Compound  Symmetry  Theory  Result
Sc2N  P63mc  r2SCAN  interband contribution to ε_2 at 3 eV 5.5; interband contribution to ε_2 at 5 eV 6.7
Sr2Pt4InGe3  No. 115  r2SCAN  C_abs/V of a small sphere in water (400–700 nm) 28 μm²/μm³; C_abs/V of a small sphere in water (700–1350 nm) 6.0 μm²/μm³
Zr3Rh2PdAl3  No. 189  r2SCAN  bulk modulus B 155 GPa
Y5Bi4Se  No. 87  r2SCAN+rVV10  DOS at E_F with SOC 0.24 per eV per atom